Calculated properties

crystal & system & method & result \\
\hline
gaseous RhCl(CO)3⁻ & doublet, anion of: tricarbonylchlororhodium & ωB97X-D3(BJ) & vibrational zero-point energy 0.649 eV; lowest harmonic vibrational frequency 33 cm⁻¹; max. harmonic vib. freq. 2098 cm⁻¹ \\
gaseous Te(OH)2⁻ & doublet, anion of: dihydroxotellurium & ωB97X-D3(BJ) & vibrational zero-point energy 0.672 eV; lowest harmonic vibrational frequency 69 cm⁻¹; max. harmonic vib. freq. 3873 cm⁻¹ \\
gaseous RuF3 & name: ruthenium trifluoride & ωB97X-D3(BJ) & vibrational zero-point energy 0.156 eV \\
gaseous SnCl2(SMe2) & name: dichloro(dimethyl sulfide)tin & ωB97X-D3(BJ) & vibrational zero-point energy 2.192 eV \\